DFT results

When Zn2PbTe4 in Fmm2, No. 42 is calculated with BEEF-vdW, the density of states within about 0.4 eV of the Fermi level is 0.322 states/eV per atom.
We ran GFN1-xTB (tight binding) on NbW2SnS8 in P3m1, No. 156 (remark: doubtful: it relaxed to a cell whose proportions differ from the given one's by over 8%) and found that its density of states within about 0.4 eV of the Fermi level is 0.331 states/eV per atom.
When Hf2ZrSnSe8 in P2/m is calculated with HLE17, the density of states within about 0.4 eV of the Fermi level is 0.208 states/eV per atom.
We ran PBEsol on VPdNi4 in F-43m, No. 216 (remark: doubtful: the average over energy may be far from the value at the Fermi level itself, and can even change the other way) and found that its density of states within about 0.4 eV of the Fermi level is 1.018 states/eV per atom.
We ran r2SCAN on a Pb dopant on a Si site (Pb_{Si}) in Ta2Si in I4/mcm, No. 140 (1 in 8) and found that its density of states within about 0.4 eV of the Fermi level is 0.561 states/eV per atom.
We ran PBEsol on a Hf dopant on a U site (Hf_{U}) in hexagonal U2N3 (1 in 12) and found that its density of states within about 0.4 eV of the Fermi level is 1.199 states/eV per atom, its spin polarisation near the Fermi level is 58.83 %, its net spin moment of the cell is 15.94 μB and its largest spin moment on one atom is 1.112 μB.
When Ga substituting for Ru in NbRu2Al in Fm-3m (1 in 16) is calculated with r²SCAN+rVV10, the density of states within about 0.4 eV of the Fermi level is 0.371 states/eV per atom.
When In3N2As in P3m1, No. 156 is calculated with HSEsol, the density of states within about 0.4 eV of the Fermi level is 0.101 states/eV per atom.
We ran LDA on HfZrTi2S4Se4 in C2/m, No. 12 and found that its density of states within about 0.4 eV of the Fermi level is 0.340 states/eV per atom.
When MoAgCl6 in R-3, No. 148 is calculated with LDA, the density of states within about 0.4 eV of the Fermi level is 0.573 states/eV per atom, the spin polarisation near the Fermi level is 49.24 % and the largest spin moment on one atom is 0.771 μB.
When Zr7C3N4 in Cm, No. 8 is calculated with r²SCAN+D3(BJ), the density of states within about 0.4 eV of the Fermi level is 0.228 states/eV per atom.
We ran LDA on a neutral Pb vacancy in La3PbC in Pm-3m (40-atom cell) and found that its density of states within about 0.4 eV of the Fermi level is 0.664 states/eV per atom.